Al3As2Sb (I-4m2, no. 119) by PBE+D3(BJ) (remark: doubtful) → CBM effective mass 0.34 m₀
ZrNb2N3 (P-3m1, no. 164) by PBEsol → formation enthalpy -1.5 eV/atom